{"compound": "gas-phase ion-pair formation e⁻ + TeCl(NEt2) → TeCl⁻ + NEt2⁺ (rearranged) + e⁻", "method": "r2SCAN-D4//ωB97X-D3(BJ)", "remark": "not checked against measurements", "minimum energy thermochemically required for the reaction at 0 K [eV]": 4.79}